Computed values

Task: estimate the r²SCAN result for SrAgAu (P-6m2).
Answer: spectral width of the hyperbolic regime 0.00 eV and avg. Im ε_inter for λ from 800 to 2500 nm 15

Q: What does r²SCAN give for ZnIn2GaSn2 (Ibam)?
A: The spectral width of the hyperbolic regime is 0.00 eV and the avg. Im ε_inter for λ from 800 to 2500 nm is 56.

Q: What does r²SCAN give for YAl (Cmcm)?
A: The spectral width of the hyperbolic regime is 0.00 eV and the avg. Im ε_inter for λ from 800 to 2500 nm is 38.

Task: estimate the r²SCAN result for Li4Ba (P6_3/mmc).
Answer: spectral width of the hyperbolic regime 0.00 eV and avg. Im ε_inter for λ from 800 to 2500 nm 29

Q: What does r²SCAN give for HfZr9Zn2 (P4/mmm)?
A: The spectral width of the hyperbolic regime is 0.00 eV and the avg. Im ε_inter for λ from 800 to 2500 nm is 62.

Task: estimate the r²SCAN result for La2MgCu4Al3 (P-4m2).
Answer: spectral width of the hyperbolic regime 0.00 eV and avg. Im ε_inter for λ from 800 to 2500 nm 41

Task: estimate the r²SCAN result for HfTiNbPd (P4mm).
Answer: spectral width of the hyperbolic regime 0.00 eV and avg. Im ε_inter for λ from 800 to 2500 nm 48

Q: What does r²SCAN give for Y2Ni4Ge3Sb (P-4m2)?
A: The spectral width of the hyperbolic regime is 0.00 eV and the avg. Im ε_inter for λ from 800 to 2500 nm is 27.

Task: estimate the r²SCAN result for Zn5Ga6Al (C2/m).
Answer: spectral width of the hyperbolic regime 0.00 eV and avg. Im ε_inter for λ from 800 to 2500 nm 37

Q: What does r²SCAN give for CrMn3Co4 (I4/mmm)?
A: The spectral width of the hyperbolic regime is 0.00 eV and the avg. Im ε_inter for λ from 800 to 2500 nm is 53.

Q: What does r²SCAN give for La5Ag2Au5 (C2/m)?
A: The spectral width of the hyperbolic regime is 0.00 eV and the avg. Im ε_inter for λ from 800 to 2500 nm is 43.

Q: What does r²SCAN give for Y2In3Sn (Pmm2)?
A: The spectral width of the hyperbolic regime is 0.00 eV and the avg. Im ε_inter for λ from 800 to 2500 nm is 52.

Task: estimate the r²SCAN result for MnRh4Zn3 (Pmmm).
Answer: spectral width of the hyperbolic regime 0.00 eV and avg. Im ε_inter for λ from 800 to 2500 nm 40

Q: What does r²SCAN give for CaMg2Cu4 (I4/mmm)?
A: The spectral width of the hyperbolic regime is 0.00 eV and the avg. Im ε_inter for λ from 800 to 2500 nm is 44.

Q: What does r²SCAN give for Mg3Rh2PtZn3 (P-62m)?
A: The spectral width of the hyperbolic regime is 0.00 eV and the avg. Im ε_inter for λ from 800 to 2500 nm is 34.

Q: What does r²SCAN give for La2RhAu3Ge4 (P-4m2)?
A: The spectral width of the hyperbolic regime is 0.00 eV and the avg. Im ε_inter for λ from 800 to 2500 nm is 30.